Within r2SCAN, Mg7Al22O40 [Cm, monoclinic] (remark: signs depend on the cell's orientation) is found to have an e31 coefficient of -0.02 C/m2, an e32 coefficient of -0.04 C/m2, an e33 coefficient of 0.06 C/m2 and an e35 coefficient of -0.03 C/m2.
Within r²SCAN+rVV10 and r²SCAN, AsP5 [Cm, monoclinic] (remark: signs depend on the cell's orientation) is found to have an e11 coefficient of 0.11 C/m2, an e12 coefficient of -0.09 C/m2, an e13 coefficient of 0.01 C/m2, an e15 coefficient of -0.01 C/m2, an e24 coefficient of 0.03 C/m2 and an e26 coefficient of 0.04 C/m2.